DFT results

With DFT-r2SCAN, we obtain for V5IrSi2 (space group No. 47) an E_f of -0.61 eV/atom.

With DFT-PBE, we obtain for Mg6Co7 (space group No. 166) an E_f of 0.03 eV/atom.